[PBEsol] indium gallium zinc oxide (space group R3m, #160), Sr dopant on a Ga site, ordered model, charge -1 (remark: its small supercell probably lowers the symmetry): on-site force constant of Sr (softest direction) = 14.0 eV/Å², on-site force constant of Sr (intermediate direction) = 14.7 eV/Å², on-site force constant of Sr (stiffest direction) = 14.8 eV/Å²